With r2SCAN, we obtain for wurtzite Al0.75Sc0.25N doped with Ge (6.25% of cation sites), charge-compensated by cation vacancies (2.08% of cation sites) (stress-free, one quasi-random Al32Sc12Ge3N48 cell, single domain) (remark: not checked against measurements) a 33 component of the piezoelectric stress tensor e of 2.08 C/m2, a 31 component of the piezoelectric stress tensor e of -0.55 C/m2, a 15 component of the piezoelectric stress tensor e of -0.27 C/m2 and an e31,f piezoelectric coefficient of a substrate-clamped film of -1.52 C/m2.
Calculations on wurtzite GaN doped with 4.17% Y on the cation sites (stress-free, one quasi-random Ga46Y2N48 cell, single domain) with HSE06 (remark: not checked against measurements) yield a 33 component of the piezoelectric stress tensor e of 0.90 C/m2, a 31 component of the piezoelectric stress tensor e of -0.45 C/m2, a 15 component of the piezoelectric stress tensor e of -0.31 C/m2 and an e31,f piezoelectric coefficient of a substrate-clamped film of -0.70 C/m2.
With LDA, we obtain for polar orthorhombic (Pca21) HfO2 with Ca on 6.25% of the cation sites and compensating vacancies on 3.12% of the O sites ((111) film at -2% biaxial strain, one quasi-random Hf30Ca2O62 cell, single domain, axis 1 the long one and 3 along the polarization as counted from fluorite) (remark: not checked against measurements) a 33 component of the piezoelectric stress tensor e of -1.73 C/m2, a 31 component of the piezoelectric stress tensor e of -0.63 C/m2, a 32 component of the piezoelectric stress tensor e of -1.54 C/m2, a 15 component of the piezoelectric stress tensor e of -0.06 C/m2 and a 24 component of the piezoelectric stress tensor e of 0.62 C/m2.
Calculations on Pca2₁ HfO2 with 6.25% La on cation sites and 3.12% F on anion sites (stress-free, one quasi-random Hf30La2O62F2 cell, single domain, axis 1 the long one and 3 along the polarization as counted from fluorite) with r2SCAN (remark: not checked against measurements) yield a 33 component of the piezoelectric stress tensor e of -1.34 C/m2, a 31 component of the piezoelectric stress tensor e of -2.01 C/m2, a 32 component of the piezoelectric stress tensor e of -1.34 C/m2, a 15 component of the piezoelectric stress tensor e of -0.34 C/m2 and a 24 component of the piezoelectric stress tensor e of 0.66 C/m2.
With r²SCAN+rVV10, we obtain for wurtzite Al0.75Sc0.25N doped with 12.5% B on the cation sites (stress-free, one quasi-random Al30Sc12B6N48 cell, single domain) (remark: not checked against measurements) a 33 component of the piezoelectric stress tensor e of 2.77 C/m2, a 31 component of the piezoelectric stress tensor e of -0.64 C/m2, a 15 component of the piezoelectric stress tensor e of -0.22 C/m2 and an e31,f piezoelectric coefficient of a substrate-clamped film of -2.18 C/m2.
With HSE06, we obtain for Pca2₁ HfO2 with 3.12% Nb on cation sites and 1.56% N on anion sites (stress-free, one quasi-random Hf31NbO63N cell, single domain, axis 1 the long one and 3 along the polarization as counted from fluorite) (remark: not checked against measurements) a 33 component of the piezoelectric stress tensor e of -1.31 C/m2, a 31 component of the piezoelectric stress tensor e of -2.08 C/m2, a 32 component of the piezoelectric stress tensor e of -1.54 C/m2, a 15 component of the piezoelectric stress tensor e of -0.36 C/m2 and a 24 component of the piezoelectric stress tensor e of 0.59 C/m2.
Calculations on wurtzite-type ZnO with Mg substituting 25% of the cations in c-axis-oriented columns (stress-free, Zn36Mg12O48 cell, single domain) with PBEsol (remark: not checked against measurements) yield a 33 component of the piezoelectric stress tensor e of 1.32 C/m2, a 31 component of the piezoelectric stress tensor e of -0.63 C/m2, a 15 component of the piezoelectric stress tensor e of -0.48 C/m2 and an e31,f piezoelectric coefficient of a substrate-clamped film of -1.32 C/m2.
With LDA, we obtain for wurtzite ZnO with Ca on 8.33% of the cation sites ((0001) film at -2% biaxial strain, one quasi-random Zn44Ca4O48 cell, single domain) (remark: not checked against measurements) a 33 component of the piezoelectric stress tensor e of 1.14 C/m2, a 31 component of the piezoelectric stress tensor e of -0.78 C/m2, a 15 component of the piezoelectric stress tensor e of -0.59 C/m2 and an e31,f piezoelectric coefficient of a substrate-clamped film of -1.38 C/m2.
With PBEsol, we obtain for (Ca, Si)-codoped w-AlN with Ca on 8.33% and Si on 8.33% of cation sites ((0001) film at -3% biaxial strain, one quasi-random Al40Ca4Si4N48 cell, single domain) (remark: not checked against measurements) a 33 component of the piezoelectric stress tensor e of 1.01 C/m2, a 31 component of the piezoelectric stress tensor e of -0.69 C/m2, a 15 component of the piezoelectric stress tensor e of -0.64 C/m2 and an e31,f piezoelectric coefficient of a substrate-clamped film of -0.99 C/m2.
With PBEsol, we obtain for wurtzite AlN doped with 16.7% Er on the cation sites (stress-free, one quasi-random Al40Er8N48 cell, single domain) (remark: not checked against measurements) a 33 component of the piezoelectric stress tensor e of 1.89 C/m2, a 31 component of the piezoelectric stress tensor e of -0.74 C/m2, a 15 component of the piezoelectric stress tensor e of -0.37 C/m2 and an e31,f piezoelectric coefficient of a substrate-clamped film of -1.58 C/m2.
Calculations on polar orthorhombic (Pca21) HfO2 with Sc on 6.25% of the cation sites and compensating vacancies on 1.56% of the O sites ((111) film at -2% biaxial strain, one quasi-random Hf30Sc2O63 cell, single domain, axis 1 the long one and 3 along the polarization as counted from fluorite) with LDA (remark: not checked against measurements) yield a 33 component of the piezoelectric stress tensor e of -1.66 C/m2, a 31 component of the piezoelectric stress tensor e of -0.76 C/m2, a 32 component of the piezoelectric stress tensor e of -1.37 C/m2, a 15 component of the piezoelectric stress tensor e of -0.06 C/m2 and a 24 component of the piezoelectric stress tensor e of 0.73 C/m2.
Calculations on polar orthorhombic Hf0.25Zr0.75O2 with Ce substituting for 3.12% of the cations (stress-free, one quasi-random Zr24Hf7CeO64 cell, single domain, axis 1 the long one and 3 along the polarization as counted from fluorite) with LDA (remark: not checked against measurements) yield a 33 component of the piezoelectric stress tensor e of -1.79 C/m2, a 31 component of the piezoelectric stress tensor e of -1.20 C/m2, a 32 component of the piezoelectric stress tensor e of -1.65 C/m2, a 15 component of the piezoelectric stress tensor e of -0.16 C/m2 and a 24 component of the piezoelectric stress tensor e of 0.76 C/m2.